First-principles data

La<sub>4</sub>CuO<sub>7</sub> (space group C2/m), hafnium substituting for lanthanum (Hf<sub>La</sub>) (8-fold site), dopant: Hf, 12.5% | r²SCAN+SOC | density of states within about 0.4 eV of the Fermi energy 0.100 states/eV per atom
Sc<sub>4</sub>AuZnGa<sub>2</sub> (space group R-3m), neutral scandium-on-gold antisite (Sc<sub>Au</sub>), 32 atoms/cell | optB88-vdW | density of states within about 0.4 eV of the Fermi energy 0.916 states/eV per atom